Compound & Case & Theory & ∠(H–Sn–S)_max [°] \\
\hline
gaseous SnH3(SMe)⁻ & doublet, anion of: trihydrido(methanethiolato)tin & ωB97X-D3(BJ) & 161 \\